Task: estimate the PBEsol+SOC result for Cu3Au-type PtNi3 (+1% biaxial strain in the (111) plane).
Answer: density of states within about 0.2 eV of the Fermi level 1.682 states/eV per atom, largest spin moment on one atom 0.647 μB and largest orbital moment on one atom, in size 0.102 μB

Task: estimate the HSE result for IrB (Cmcm) (+3% biaxial strain in the (010) plane).
Answer: density of states within about 0.2 eV of the Fermi level 0.068 states/eV per atom, energy relative to the unstrained cell 38.02 meV/atom and mean in-plane stress, positive in tension 17.32 GPa

Task: estimate the GGA-PBEsol result for La2Rh4FeBi3 (P-4m2) (remark: not the ground state).
Answer: density of states within about 0.2 eV of the Fermi level 0.686 states/eV per atom, spin polarisation near the Fermi level -15.92 %, shear modulus (Hill average) 31.48 GPa, Young's modulus (Hill average) 86.76 GPa, elastic constant C11 155.7 GPa and elastic constant C12 81.06 GPa

Task: estimate the r²SCAN-L result for Cr3Pt4 (I4/mmm).
Answer: density of states within about 0.2 eV of the Fermi level 1.164 states/eV per atom

Task: estimate the HSE result for FeCo2Zn (Fm-3m).
Answer: density of states within about 0.2 eV of the Fermi level 0.487 states/eV per atom, spin polarisation near the Fermi level -51.92 %, shear modulus (Hill average) 69.92 GPa, Young's modulus (Hill average) 176.0 GPa, elastic constant C11 178.8 GPa and elastic constant C12 92.96 GPa

Q: What does GGA-PBEsol give for Mn6O (P-31m)?
A: The density of states within about 0.2 eV of the Fermi level is 1.144 states/eV per atom.

Q: What does GGA-PBEsol give for Ti2AlN (P63/mmc) (-0.75% biaxial strain in the (11-20) plane)?
A: The density of states within about 0.2 eV of the Fermi level is 0.456 states/eV per atom, the energy relative to the unstrained cell is 1.921 meV/atom and the mean in-plane stress, positive in tension is -2.815 GPa.

Q: What does HSE give for RuZrWN2 (R3m)?
A: The density of states within about 0.2 eV of the Fermi level is 0.277 states/eV per atom.

Task: estimate the r²SCAN result for RhPdAs (P-62m).
Answer: density of states within about 0.2 eV of the Fermi level 0.266 states/eV per atom

Q: What does GGA-PBEsol give for Co5PdNi2 (R3m)?
A: The density of states within about 0.2 eV of the Fermi level is 1.200 states/eV per atom, the spin polarisation near the Fermi level is -72.47 % and the largest spin moment on one atom is 1.773 μB.

Task: estimate the rVV10 result for TaNbO4 (R3m).
Answer: density of states within about 0.2 eV of the Fermi level 0.944 states/eV per atom

Task: estimate the r²SCAN result for D019 Ti3In (P63/mmc) (+1% uniaxial strain along [1-100], other dimensions held).
Answer: density of states within about 0.2 eV of the Fermi level 0.870 states/eV per atom, energy relative to the unstrained cell 0.633 meV/atom and uniaxial stress, positive in tension 1.748 GPa